Computed values

| crystal | symmetry | case | method | remark | net spin on the atom (in its Voronoi cell) [electrons] | net p spin on the atom (in its PAW sphere) [electrons] |
|---|---|---|---|---|---|---|
| diamond cubic Si | Fd-3m | Ni on Si's site, charge +1, spin 1/2, about C3v symmetry, nucleus: Si with 4 Si at 2.36 Å, 7.64 Å from the atom with the most spin, mean of 3 alike | HSE06 | sensitive to the k-mesh | 0.009 | 0.004 |